First-principles data

Calculations on Co-site Ga (Ga_{Co}) in natrochalcite-type NaH3Co2Mo2O10 (1 in 4) with r2SCAN meta-GGA yield a substitution energy E_sub of -0.9 eV.